- Sc4In2O9 [No. 165]: DFT-r2SCAN computed band gap 4.44 eV
- film of Sb(0001) on MoN(0001): r²SCAN+rVV10 interface separation energy 0.820 J/m^2, work of adhesion (lesser of the work of separation and twice the metal surface energy) 0.601 J/m^2, contact angle θ 0 deg, metal–substrate distance 1.60 Å
- MnIr(110)/Sm2O2Te(102) interface: r²SCAN+rVV10 (remark: this method failed a lab check: work of separation) work of separation per unit area 1.62 J/m^2
- W5Si3(110)/Ag3AsS4(010) interface: r²SCAN+rVV10 shortest interatomic distance across the interface 2.39 Å, interface dipole potential -0.316 eV
- In0.25Al0.25Ga0.5Sb/In0.375Al0.625Sb on In0.25Al0.75Sb(001): HSE06+SOC conduction-band offset (In0.375Al0.625Sb minus In0.25Al0.25Ga0.5Sb) 0.429 eV, valence-band offset (In0.25Al0.25Ga0.5Sb minus In0.375Al0.625Sb) 0.153 eV, computed band gap Eg of In0.25Al0.25Ga0.5Sb 0.667 eV, computed band gap Eg of In0.375Al0.625Sb 1.25 eV
- Ni3Si(110)/cubic ZrO2(110) interface: r²SCAN+rVV10 (remark: this method failed a lab check: work of separation) work of separation per unit area 2.83 J/m^2
- a-Zr0.8La0.2O1.9/4H-SiC interface: r²SCAN with hybrid band edges (remark: a learned potential made the glass; this method failed a lab check: barrier for electrons) conduction-band offset (Zr0.8La0.2O1.9 minus 4H-SiC) 0.400 eV
- Fm-3m Pt(100) on R-3c AlF3(11-20), fit 3: r²SCAN+rVV10 (remark: this method failed a lab check: work of separation) work of separation per unit area 0.298 J/m^2
- Nb(111)/BaMg2Bi2(0001) interface: r²SCAN+rVV10 (remark: this method failed a lab check: work of separation) work of separation per unit area 2.42 J/m^2
- F-43m GaSb(110) on C2/m SrBi2O4(100): r²SCAN+rVV10 work of separation per unit area 0.368 J/m^2, shortest interatomic distance across the interface 1.97 Å, interface dipole potential 2.04 eV
- Fm-3m Pd(111) on Pnma GeS(100): r²SCAN+rVV10 (remark: this method failed a lab check: work of separation) work of separation per unit area 1.78 J/m^2
- Au(100)/Na2PtO2(010) Schottky contact, lattice match 2: r²SCAN+rVV10 with HSE06 band edges (remark: this method failed a lab check: a barrier's change between two metals on one substrate) Schottky barrier height for electrons 2.20 eV, Schottky barrier height for holes 0.989 eV
- tsumoite (BiTe): DFT (LDA) G 25 GPa, Young's modulus of elasticity 64 GPa
- Cu2CdGeTe4(001)/MgO(100) interface: r²SCAN+rVV10 work of separation per unit area 0.408 J/m^2, shortest interatomic distance across the interface 2.03 Å, interface dipole potential 0.626 eV
- Au(111)/hexagonal CuAlO2(11-20) Schottky contact, lattice match 2: r²SCAN+rVV10 with HSE06 band edges (remark: this method failed a lab check: a barrier's change between two metals on one substrate) Schottky barrier height for electrons 2.50 eV, Schottky barrier height for holes 1.01 eV
- ScAlN2(010) [wurtzite (10-10)]/Cu2O(110) interface: r²SCAN+rVV10 work of separation per unit area 2.20 J/m^2, shortest interatomic distance across the interface 1.78 Å, interface dipole potential -1.07 eV
- hexagonal MoTe2(0001)/LaOBr(001) interface: r²SCAN+rVV10 work of separation per unit area 0.243 J/m^2, shortest interatomic distance across the interface 3.86 Å, interface dipole potential 0.146 eV
- Mg(0001)/6H SiC(0001)B interface: r²SCAN+rVV10 shortest interatomic distance across the interface 2.39 Å, interface dipole potential -1.40 eV
- Cu2GeS3(010)/InAs(110) interface: r²SCAN+rVV10 work of separation per unit area 0.634 J/m^2, shortest interatomic distance across the interface 2.30 Å, interface dipole potential 0.885 eV
- LaPd3(100)/InGaSb2(001) [zincblende (100)] interface: r²SCAN+rVV10 shortest interatomic distance across the interface 2.45 Å, interface dipole potential 0.553 eV
- Cu on CdTe(110): DFT-r2SCAN specific interface energy γi 1.05 J/m^2
- LiC(101)/WSe2(0001) interface: r²SCAN+rVV10 work of separation per unit area 0.278 J/m^2, shortest interatomic distance across the interface 3.02 Å, interface dipole potential -0.239 eV
- Fm-3m GeTe(110) on Fd-3m ZnGa2O4(110), fit 2: r²SCAN+rVV10 work of separation per unit area 1.02 J/m^2, shortest interatomic distance across the interface 1.84 Å
- InP–In0.875Al0.125As heterointerface, strained to InP (001): HSE06+SOC conduction-band offset (In0.875Al0.125As minus InP) -0.296 eV, valence-band offset (InP minus In0.875Al0.125As) -0.488 eV, computed band gap Eg of InP 1.38 eV, computed band gap Eg of In0.875Al0.125As 0.600 eV
- Sr2Si(100)/Ge(111) interface: r²SCAN+rVV10 work of separation per unit area 1.37 J/m^2, shortest interatomic distance across the interface 2.66 Å, interface dipole potential -2.72 eV
- SrCa2O3 [No. 164]: DFT-r2SCAN average volume per atom 14.8 A^3/atom
- ZrOS(110)/ZnSe(110) interface: r²SCAN+rVV10 work of separation per unit area 1.10 J/m^2, shortest interatomic distance across the interface 2.39 Å, interface dipole potential -0.412 eV
- P-3m1 Ge2Sb2Te5(0001) on Cmcm NaAlF4(010): r²SCAN+rVV10 work of separation per unit area 0.217 J/m^2, shortest interatomic distance across the interface 3.29 Å, interface dipole potential 0.263 eV
- K2SnCl6(111) covered by HfS2(0001): r²SCAN+rVV10 with HSE06 band edges valence-band offset (HfS2 minus K2SnCl6) 1.22 eV, conduction-band offset (HfS2 minus K2SnCl6) -0.629 eV
- 2D heterostructure Mo0.5W0.5Se2/PbI2: r²SCAN+rVV10 binding energy per unit area 11.9 meV/Å², d_int 3.63 Å, interface dipole energy 0.0564 eV
- Fd-3m LaRh2(110) on Cmcm InBr(110): r²SCAN+rVV10 with HSE06 band edges (remark: this method failed a lab check: a barrier's change between two metals on one substrate) Schottky barrier height for electrons 0.903 eV, Schottky barrier height for holes 0.403 eV
- RuAl2(001)/BaO2H2(10-1) interface, lattice match 2: r²SCAN+rVV10 work of separation per unit area 0.883 J/m^2, shortest interatomic distance across the interface 1.91 Å, interface dipole potential 2.75 eV